Simulation summary

Within ωB97M-V/SMD//B3LYP-D4 with no outer waters, aqueous [Cu(C5H7O2)(OH)(H2O)2] (square pyramidal, doublet, ligand bound by 2 carbonyl O; ligand, in any protonation state: acetylacetonate) is found to have a lowest Wiberg bond order from Cu to the ligand's carbonyl O of 0.21, a highest Wiberg bond order from Cu to the ligand's carbonyl O of 0.22, a Cu–OH Wiberg bond index of 0.30, a lowest Cu–OH2 Wiberg bond index of 0.05 and a greatest Cu–Ow Wiberg index among the water ligands of 0.14.